Computed values

rev-vdW-DF2 predicts that the band of the bend of OH bonded to Si (mixed with the Si-O stretch of OH bonded to Si; motion of the slab's own bonds; 2 modes per cell) at the reacting site before the step O-H* + Mo(NMe2)4 → O-Mo(NMe2)3* + HNMe2 on SiO2(101) (α-cristobalite, 4.9 single silanols/nm²) (1.6 nm² per periodic cell) (remark: not checked against measurements) has an IR intensity per cell with the field normal to the surface of 15 km/mol. r2SCAN+rVV10 predicts that the band of the bend of OH bonded to two Hf (the higher in wavenumber of 2 such; one mode per cell) at the reacting site before the step O-H* + AlMe3 → O-AlMe2* + CH4 on (-111) facet of monoclinic HfO2 hydroxylated to 2.3 terminal and 2.3 bridging OH sites per nm² (1.3 nm² per periodic cell) (remark: not checked against measurements) has an IR intensity per cell with the field normal to the surface of 0.4 km/mol. PBEsol predicts that the band of the wag of NH2 bonded to two Si (one mode per cell) at the reacting site after the step N-MoF5* + NH3 → N-MoF4(NH2)* + HF (earlier: MoF6 binds at N-H and loses F as HF; one surface proton had also moved) on β-Si3N4(0001) covered with NH2 (6.0 nm⁻²) and NH (6.0 nm⁻²) (1.5 nm² per periodic cell) (remark: not checked against measurements; the product may have lower forms) has an IR intensity per cell with the field normal to the surface of 13 km/mol. PBEsol gives the band of the Al-O stretch of O bonded to Al and two Zn (one mode per cell) at the reacting site after the step AlMe2* → AlMe* + Me* (earlier: AlMe3 monomer dissociates at its bond to Me) on bare a-InGaZnO4 (amorphous InGaZnO4) surface (1.2 nm² per periodic cell) (remark: not checked against measurements; one small patch, and a learned potential made the glass; the product may have lower forms) an IR intensity per cell with the field normal to the surface of 67 km/mol. PBEsol gives the band of the Si-O stretch of O bonded to Hf and Si (mixed with the symmetric Hf-O stretch of O bonded to Hf and Si; the higher in wavenumber of 2 such; one mode per cell) at the reacting site after the step O-H* + O-HfCl3* → (O)2HfCl2* + HCl (earlier: HfCl4 binds at O-H and loses Cl as HCl) on OH/H-terminated Si(100)-(2×1) (one of each per dimer, all OH on the same side of the dimer row) (1.2 nm² per periodic cell) (remark: not checked against measurements; the product may have lower forms; rough, from few k-points) an IR intensity per cell summed over both in-plane directions of 240 km/mol. PBEsol predicts that the band of the rock of CH3 bonded to three Ru (the higher in wavenumber of 2 such; one mode per cell) at the reacting site after the step OMe* → O* + CH3* (earlier: OMe is adsorbed alone) on pristine Ru(0001) (1.0 nm² per periodic cell) (remark: not checked against measurements; the product may have lower forms) has an IR intensity per cell with the field normal to the surface of 0.0 km/mol. rev-vdW-DF2 gives the band of the Co-O stretch of O bonded to three Co and Mo (mixed with the Mo-O stretch of O bonded to three Co and Mo; one mode per cell) at the reacting site after the step MoOCl4 → MoOCl3* + Cl* on pristine Co(0001) (0.8 nm² per periodic cell) (remark: not checked against measurements; the product may have lower forms) an IR intensity per cell with the field normal to the surface of 1.0 km/mol. rev-vdW-DF2 predicts that the band of the in-plane vibration of H bonded to three W (mixed with the up-and-down vibration of H bonded to three W; the higher in wavenumber of 2 such; one mode per cell) at the reacting site before the step Cl* + H* → HCl (earlier: HCl dissociates at a bond to H) on pristine W(110) (1.1 nm² per periodic cell) (remark: not checked against measurements) has an IR intensity per cell with the field normal to the surface of 0.2 km/mol.